r2SCAN run on In-Ga-Zn oxide (amorphous, 3:2:1 metal atomic ratio), Zn atom (bonded to 5 O; 3.91 Å from the defect) at an O vacancy holding one H (charge -1; as H on metal; the missing O was bonded to 2 In, 1 Ga and 1 Zn; nearest metals Zn at 1.8 Å, Ga at 2.0 Å, In at 2.2 Å, In at 2.6 Å and In at 3.3 Å) (remark: not checked against measurements; a learned potential made the glass; it may ionize in a larger cell; metals trap two of the electrons, and in HSE06 such forms are almost never as stable as charge +1; includes a lasting rearrangement of the glass; without the cell's charged background, about 0.2 eV higher per unit of positive charge; with the core hole its sign may differ) finished: initial-state Zn 1s binding-energy shift (relative to its element's mean in the defect-free film) = -0.27 eV, initial-state Zn 1s binding-energy shift (relative to the same atom without the defect) = 0.07 eV
TASK on r²SCAN+rVV10 geometries run on (0001)-oriented wurtzite Al0.67Sc0.33N between short-circuited titanium-terminated TiN(111) electrodes, 8 cation planes thick, ordered alloy with zigzag chains of the rarer cation, rock-salt TiN strained to fit the film, abrupt single-domain model, with Nb in place of the metal of the electrode's first plane at its top interface (remark: not checked against measurements; the electrode is strained by up to 5.6%; such voltages were far off in lab checks, mostly with the wrong sign) finished: built-in voltage (top electron barrier minus bottom, at zero displacement field) = -0.02 V
r²SCAN on r²SCAN+rVV10 geometries run on clean c-TaN(100) with a distorted structure, Cl atom (bonded to Si, and to Ta of the surface; one of 2 alike) of intact adsorbed SiH2Cl2, coverage 0.65 per nm² (remark: the thin slab distorts; the surface is metastable, as it has a lower form; at best metastable, as a reacted form is lower) finished: Bader charge of Cl (ground state) = -0.72 e, Bader charge of Cl (with the core hole, counting its charge) = -0.05 e, adsorbate's gain of Bader electrons with the core hole (which overstates the charge transfer) = 0.37
r2SCAN run on 2H-WSe2 (P63/mmc), N on Se's site next to Ta on W's site, 2H polytype, at the measured lattice, charge 0 finished: Bader charge of W (mean over 2 atoms 2.4 Å from the defect's centre) = 1.31 e, Bader charge of Se (one atom 2.5 Å from the defect's centre) = -0.58 e, Bader charge of Se (mean over 2 atoms 2.8 Å from the defect's centre) = -0.62 e, Bader charge of Se (mean over 2 atoms 3.3 Å from the defect's centre) = -0.63 e, Bader charge of W (mean over 2 atoms 3.5 Å from the defect's centre) = 1.09 e, Bader charge of Se (mean over 2 atoms 3.5 Å from the defect's centre) = -0.56 e
r²SCAN+rVV10 run on wurtzite GaN with Fe on 4.17% of the cation sites, stress-free, one quasi-random Ga46Fe2N48 cell, uniform polarization reversal through the layered hexagonal structure finished: volume per cation site (at the transition state) = 22.21 Å³, c/a ratio (at the transition state) = 1.420, calculated band gap (at the transition state) = 1.54 eV
transition-state theory on rev-vdW-DF2//r²SCAN+rVV10 run on bare Ag(111) surface, reaction W(CO)6 → W(CO)5* + CO* (dissociative adsorption), 1.15 nm² cell (remark: r2SCAN+rVV10 missed its lab check on barriers) finished: log10 of the rate constant of crossing the barrier in s⁻¹ (from the adsorbed state, 300 °C) = 3.2, log10 of the rate constant of crossing the barrier in s⁻¹ (from the adsorbed state, 400 °C) = 4.6
PBEsol ΔSCF on r²SCAN+rVV10 geometries run on bare monoclinic HfO2(-111), surface Hf atom (bonded to 6 O, and to N of the adsorbate; 0.9 Å below the adsorbate-free surface's top heavy atom) beside the adsorbed product of the step SiH2(NEt2)2 → SiH2(NEt2)* + NEt2*, coverage 0.76 per nm² (remark: its lab check passed, but had no case like this; its calibration, in a metal, may not carry over; the product may have lower forms; less sure for a transition metal in a compound) finished: core-level Hf 4f7/2 binding energy (from the vacuum level of the adsorbate-free surface, calibrated to one measured line) = 21.53 eV
r²SCAN+rVV10 run on a-ZrSiO4, reaction Si-O + H2 → Si-H + H-O of one molecule with one Si-O bond, at one 1.67 Å bond picked as typical, with the attacked Si bonded to 4 O, and the leaving O to 1 Si and 2 Zr at angles of 126° and 129° to the bond, with the molecule beside it, before it reacts (remark: a learned potential made the glass) finished: distance from the attacked Si to the leaving O = 1.66 Å, distance from the attacked Si to the molecule's attacking H = 3.27 Å, distance from the molecule's attacking H to the transferred H = 0.75 Å, distance from the leaving O to the transferred H = 4.06 Å